Crystal	Case	Method	Remark	Result
gaseous WF5(NH2)⁺	doublet, cation of: amidopentafluorotungsten	ωB97X-D3(BJ)	-	vibrational zero-point energy 1.009 eV
gaseous Sc(OMe)2⁻	singlet, anion of: dimethoxoscandium	ωB97X-D3(BJ)	-	vibrational zero-point energy 2.214 eV
gaseous Hf(OMe)3	name: trimethoxohafnium	ωB97X-D3(BJ)	-	vibrational zero-point energy 3.384 eV
gaseous CHBr⁻	doublet, anion of: bromomethylene	ωB97X-D3(BJ)	-	vibrational zero-point energy 0.269 eV
gaseous TiCl3(NEtMe)⁺	doublet, cation of: trichloro(ethylmethylamido)titanium	ωB97X-D3(BJ)	the ion is at best metastable	vibrational zero-point energy 3.120 eV
gaseous NiOBr⁺	triplet, rearranged, cation of: bromooxonickel	ωB97X-D3(BJ)	-	vibrational zero-point energy 0.071 eV
gaseous SbHCl⁺	singlet, cation of: chlorohydridoantimony	ωB97X-D3(BJ)	-	vibrational zero-point energy 0.198 eV
gaseous TeO2Cl2⁺	doublet, cation of: dichlorodioxotellurium	ωB97X-D3(BJ)	-	vibrational zero-point energy 0.207 eV; minimum harmonic frequency ω_min 103 cm-1; highest harmonic frequency 943 cm-1
gaseous BMe2(AsH3)⁺	singlet, cation of: (arsine)dimethylboron	ωB97X-D3(BJ)	-	vibrational zero-point energy 2.781 eV
gaseous ReF5⁺	doublet, cation of: rhenium pentafluoride	ωB97X-D3(BJ)	-	vibrational zero-point energy 0.336 eV; minimum harmonic frequency ω_min 38 cm-1; highest harmonic frequency 848 cm-1
gaseous C6H5Cl⁻	doublet, much stretched, anion of: chlorobenzene	ωB97X-D3(BJ)	the ion is at best metastable	vibrational zero-point energy 2.382 eV
gaseous TiBr2	name: titanium dibromide	ωB97X-D3(BJ)	-	vibrational zero-point energy 0.041 eV
gaseous In(CH2SiMe3)Cl2⁺	doublet, cation of: dichloro(trimethylsilylmethyl)indium	ωB97X-D3(BJ)	-	vibrational zero-point energy 3.782 eV
gaseous SiCl3(NHMe)⁻	doublet, anion of: trichloro(methylamino)silane	ωB97X-D3(BJ)	-	vibrational zero-point energy 1.610 eV
gaseous CF2Cl	name: chlorodifluoromethyl radical	ωB97X-D3(BJ)	-	vibrational zero-point energy 0.286 eV
gaseous FeCp(OH)⁺	quartet, cation of: (cyclopentadienyl)(hydroxo)iron	ωB97X-D3(BJ)	a ground state's spin is unsure	vibrational zero-point energy 2.611 eV
gaseous CuCp(NMe3)⁻	doublet, in loosely held pieces, anion of: (cyclopentadienyl)(trimethylamine)copper	ωB97X-D3(BJ)	the ion is at best metastable	vibrational zero-point energy 5.524 eV
gaseous IrMe3⁻	doublet, anion of: trimethyliridium	ωB97X-D3(BJ)	-	vibrational zero-point energy 2.834 eV
gaseous BH3(OH2)⁺	doublet, cation of: aquatrihydridoboron	ωB97X-D3(BJ)	-	vibrational zero-point energy 1.430 eV; minimum harmonic frequency ω_min 233 cm-1; highest harmonic frequency 3795 cm-1
gaseous AlF(NH2)	name: amidofluoroaluminium	ωB97X-D3(BJ)	-	vibrational zero-point energy 0.748 eV; minimum harmonic frequency ω_min 214 cm-1; highest harmonic frequency 3701 cm-1
gaseous ZnMe2(NHMe2)⁺	doublet, cation of: (dimethylamine)dimethylzinc	ωB97X-D3(BJ)	-	vibrational zero-point energy 4.506 eV
gaseous SiH(NH2)⁻	doublet, anion of: amidohydridosilicon	ωB97X-D3(BJ)	more diffuse functions might bind the anion more; the ion is at best metastable	vibrational zero-point energy 0.852 eV; minimum harmonic frequency ω_min 327 cm-1; highest harmonic frequency 3644 cm-1
gaseous MoF5⁺	singlet, cation of: molybdenum pentafluoride	ωB97X-D3(BJ)	-	vibrational zero-point energy 0.355 eV; minimum harmonic frequency ω_min 88 cm-1; highest harmonic frequency 857 cm-1
gaseous GaCl(OH)⁻	singlet, anion of: chloro(hydroxo)gallium	ωB97X-D3(BJ)	-	vibrational zero-point energy 0.373 eV